Calculated properties

N3NbTa2 [P-6] (+1% biaxial strain parallel to (10-10)) was studied in GGA-PBEsol, where its energy difference ΔE with respect to the unstrained lattice equals 4.121 meV/atom and its avg. in-plane stress (+ = tension) equals 6.214 GPa.
BaO3Sr2 [P-3m1] (under uniaxial strain of -1% in the [0001] direction) was studied in RPBE, where its energy difference ΔE with respect to the unstrained lattice equals 0.711 meV/atom and its uniaxial tensile stress (negative in compression) equals -1.184 GPa.
Within GGA-PBEsol, BaMg2Pb2 [P4/nmm] (+1.5% biaxial strain in the (001) plane, other dimensions held) is found to have an energy difference ΔE with respect to the unstrained lattice of 2.971 meV/atom and an avg. in-plane stress (+ = tension) of 1.116 GPa.
Within PET-OMat-S (machine-learned potential), HfO8Si3 [P2] (+1.5% biaxial strain parallel to (001)) is found to have an energy difference ΔE with respect to the unstrained lattice of 6.001 meV/atom and an avg. in-plane stress (+ = tension) of 7.031 GPa.
Within GGA-PBE, O6Si2Zr [C222] (+3% biaxial strain parallel to (001)) is found to have an energy difference ΔE with respect to the unstrained lattice of 9.165 meV/atom and an avg. in-plane stress (+ = tension) of 2.944 GPa.
Within GGA-PBE, N2NbTa [P-6] (-1% biaxial strain parallel to (0001)) is found to have an energy difference ΔE with respect to the unstrained lattice of 4.672 meV/atom and an avg. in-plane stress (+ = tension) of -6.523 GPa.
Cl12Cs4HfSn [R-3m] (+1.5% biaxial strain parallel to (10-10)) was studied in GGA-PBEsol, where its energy difference ΔE with respect to the unstrained lattice equals 0.624 meV/atom and its avg. in-plane stress (+ = tension) equals 0.295 GPa.
Within GGA-PBEsol, Zn2SSe [P-4m2] (+1.5% biaxial strain in the (001) plane) is found to have an energy difference ΔE with respect to the unstrained lattice of 2.014 meV/atom and an avg. in-plane stress (+ = tension) of 1.174 GPa.
BBa2Cl17Zr6 [I4/m] (+1.2% biaxial strain parallel to (110)) was studied in PET-MAD-S 1.6 (machine-learned potential), where its energy difference ΔE with respect to the unstrained lattice equals 1.061 meV/atom and its avg. in-plane stress (+ = tension) equals 0.562 GPa.
Within rigid-ion Morse (force field), MgO2Zn [P3m1] (-1% biaxial strain parallel to (10-10)) is found to have an energy difference ΔE with respect to the unstrained lattice of 2.158 meV/atom and an avg. in-plane stress (+ = tension) of -3.771 GPa.
Within PET-OMAD-S (machine-learned potential), silver (Ag) [Fm-3m] (under uniaxial strain of +1.2% in the [110] direction) is found to have an energy difference ΔE with respect to the unstrained lattice of 0.722 meV/atom and a uniaxial tensile stress (negative in compression) of 1.166 GPa.
Ba2F2GaO4Sc [I4/mmm] (+0.5% biaxial strain parallel to (110)) was studied in MACE-MPA-0 (machine-learned potential), where its energy difference ΔE with respect to the unstrained lattice equals 0.344 meV/atom and its avg. in-plane stress (+ = tension) equals 0.767 GPa.
Mo2Se8TaW [Pmm2] (under +2.25% shear between [100] and [001]) was studied in LDA, where its energy difference ΔE with respect to the unstrained lattice equals 2.311 meV/atom and its shear stress equals 1.645 GPa.
Ag2GeS4Zn [I-4] (+0.75% biaxial strain parallel to (001)) was studied in LDA, where its energy difference ΔE with respect to the unstrained lattice equals 0.427 meV/atom and its avg. in-plane stress (+ = tension) equals 0.523 GPa.
h-BN [P63/mmc] (-3% uniaxial strain along [1-100], other dimensions held) was studied in vdW-DF-C09, where its energy difference ΔE with respect to the unstrained lattice equals 23.73 meV/atom and its uniaxial tensile stress (negative in compression) equals -29.99 GPa.
Within PET-MAD-S 1.6 (machine-learned potential), an atomically thin sheet of O2PbSn (under an in-plane biaxial strain of +2%) is found to have an energy difference ΔE with respect to the unstrained lattice of 6.888 meV/atom and an average in-plane stress (tensile positive) of 1.405 N/m.
Within GGA-PBE, Al3N8Sc5 [Pm] (-1.6% biaxial strain parallel to (001)) is found to have an energy difference ΔE with respect to the unstrained lattice of 9.018 meV/atom and an avg. in-plane stress (+ = tension) of -8.686 GPa.
Within MACE-MPA-0 (machine-learned potential), Sc5PtSb3 [P63/mcm] (-1.5% biaxial strain in the (0001) plane) is found to have an energy difference ΔE with respect to the unstrained lattice of 5.326 meV/atom and an avg. in-plane stress (+ = tension) of -2.670 GPa.
Within GFN1-xTB (tight binding), SiGe3 [P3m1] (+1.5% biaxial strain in the (0001) plane, other dimensions held) is found to have an energy difference ΔE with respect to the unstrained lattice of 5.581 meV/atom and an avg. in-plane stress (+ = tension) of 2.407 GPa.
Mg3O4Zn [Pm-3m] (uniaxially strained by -4.5% along [111], zero transverse strain) was studied in GGA-PBE, where its energy difference ΔE with respect to the unstrained lattice equals 21.18 meV/atom and its uniaxial tensile stress (negative in compression) equals -15.36 GPa.
AsTe [Fm-3m] (-1% biaxial strain parallel to (111)) was studied in PET-OMat-S (machine-learned potential), where its energy difference ΔE with respect to the unstrained lattice equals 0.866 meV/atom and its avg. in-plane stress (+ = tension) equals -0.490 GPa.
Within CHGNet 0.3.0 (machine-learned potential), Be12Pt [I4/mmm] (+0.75% uniaxial strain along [001]) is found to have an energy difference ΔE with respect to the unstrained lattice of 0.182 meV/atom and a uniaxial tensile stress (negative in compression) of 0.991 GPa.
BaMo6S8 Chevrel phase (+1.6% biaxial strain parallel to (0001)) was studied in GGA-PBEsol, where its energy difference ΔE with respect to the unstrained lattice equals 3.653 meV/atom and its avg. in-plane stress (+ = tension) equals 1.854 GPa.
Au4P4PbSn [Amm2] (-0.75% biaxial strain parallel to (001)) was studied in r²SCAN, where its energy difference ΔE with respect to the unstrained lattice equals 1.350 meV/atom and its avg. in-plane stress (+ = tension) equals -1.437 GPa.